We ran r2SCAN meta-GGA on orthorhombic RhY4Se3 (Cmmm, No. 65) and found that its per-atom electron population of the occupied Y(4d) states is 2.0, its Y 4d-band center vs. EF (occupied states) is -3.07 eV, its per-atom electron population of the occupied Rh(4d) states is 8.4, its Rh 4d-band center vs. EF (occupied states) is -2.57 eV, its per-atom electron population of the occupied Se(4p) states is 4.7 and its Se 4p-band center vs. EF (occupied states) is -4.66 eV.